DFT results

rutile SnO₂ in P4₂/mnm, ruthenium-on-tin substitution, charge +1, spin 3/2, about D2h symmetry, nucleus: Sn with 6 O at 2.04 to 2.12 Å, 3.2 Å from the atom with the most spin, mean of 2 alike by HSE06 (remark: the isotropic part lacks core polarization) -> smallest-magnitude ¹¹⁹Sn A-tensor principal component -124 MHz, intermediate-magnitude principal value of the ¹¹⁹Sn hyperfine tensor -125 MHz, principal ¹¹⁹Sn hyperfine coupling constant of largest magnitude -143 MHz